Ca6TiO8 (Fm-3m, cubic) by GW (G0W0@r2SCAN) → calculated band gap Eg 6.07 eV
R-3m CuCrO2(11-20) on P63mc BeO(10-10) by r2SCAN+rVV10 → ideal work of separation 1.04 J/m², shortest interatomic distance across the interface 1.66 Å, interfacial dipole energy -0.0463 eV
P63/mmc C(0001) on P42/mnm RuO2(110) by r2SCAN+rVV10 → ideal work of separation 0.393 J/m², shortest interatomic distance across the interface 2.76 Å, contact potential -1.17 eV
FeAlSi (I4mm, tetragonal) by r²SCAN → adhesion energy per unit area on MgO(001) from r2SCAN DFT 1.51 J/m²
calcite CaCO3 by an optimally tuned hybrid → calculated band gap Eg 9.29 eV
cubic BaS(100)/orthorhombic Ba5Sb4(100), coincidence cell 2 by r2SCAN+rVV10 → ideal work of separation 0.452 J/m², shortest interatomic distance across the interface 3.26 Å, interfacial dipole energy -1.44 eV
Au–Cd2SeTe(001) interface by r2SCAN with HSE06 band edges (remark: this method failed a lab check: a barrier's change between two contacts on one III–V crystal; this method failed a lab check: a barrier's change between two nitrides or other such compounds on Si or Ge) → n-type Schottky barrier height 0.214 eV, p-type Schottky barrier height 0.883 eV
body-centered cubic Li(110)/tetragonal Nb5Ge3(211) by r2SCAN+rVV10 → ideal work of separation 2.04 J/m², shortest interatomic distance across the interface 2.47 Å, contact potential -1.12 eV
MoSeS on HfNCl by r2SCAN+rVV10 with HSE06 band edges → conduction-band offset (top layer minus the bottom layer) -0.269 eV
FeN (F-43m, cubic) by r²SCAN → net magnetic moment μ 0.00 μB/atom
orthorhombic P2O5(100)/tetragonal Sr4P2O(001) by r2SCAN+rVV10 → ideal work of separation 0.282 J/m², shortest interatomic distance across the interface 2.52 Å, interfacial dipole energy 0.401 eV
tetragonal TaTe4(110) contact on tetragonal Ca2ZnN2(110) by r2SCAN+rVV10 with HSE06 band edges (remark: this method failed a lab check: a barrier's change between two metals on one substrate) → n-type Schottky barrier height 0.710 eV, p-type Schottky barrier height 0.889 eV